| Crystal | Symmetry | Theory | Result |
|---|---|---|---|
| monoclinic Ag₂Se₂O₇ | C2/m | r²SCAN shifted to the HSE06 gap | refractive index along the b axis at 589 nm 2.05; refractive index at 589 nm at 27° to the c axis 2.06; n (λ = 589 nm, E at 17° to a) 2.19 |
| orthorhombic cesium thallium plutonium oxide (CsTlPuO₄) | Imma | r²SCAN shifted to the HSE06 gap | refractive index along the a axis at 589 nm 2.94; refractive index along the b axis at 589 nm 1.96; refractive index n_c at 589 nm 2.18 |
| monoclinic TiS₂I₂ | C2/m | r²SCAN shifted to the HSE06 gap+SOC | refractive index along the b axis at 589 nm 2.65; refractive index at 589 nm at 42° to the c axis 2.66; n (λ = 589 nm, E at 22° to a) 3.03 |
| trigonal Mg₂SeS | P3m1 | r²SCAN shifted to the HSE06 gap | n(E ⊥ c) at 589 nm 2.09; refractive index n_c at 589 nm 2.11 |
| triclinic C₁₄H₁₆ | P1̄ | r²SCAN+rVV10 shifted to the HSE06 gap | refractive index at 589 nm at 43° to the c axis 1.67; n (λ = 589 nm, E at 28° to a) 1.69; index of refraction at 23° to the b-axis for a wavelength of 589 nm 1.82 |
| IrSBr | Pmmn | r²SCAN+rVV10 shifted to the HSE06 gap | refractive index along the a axis at 589 nm 3.18; refractive index along the b axis at 589 nm 5.81; refractive index n_c at 589 nm 2.76 |
| tetragonal BaEuH₂I₂ | P4mm | r²SCAN+rVV10 shifted to the HSE06 gap | n(E ⊥ c) at 589 nm 2.09; refractive index n_c at 589 nm 2.10 |
| orthorhombic copper magnesium oxide (Cu₁₇Mg₇O₂₄) | Pmm2 | r²SCAN shifted to the HSE06 gap | refractive index along the a axis at 589 nm 3.07; refractive index along the b axis at 589 nm 2.32; refractive index n_c at 589 nm 2.11 |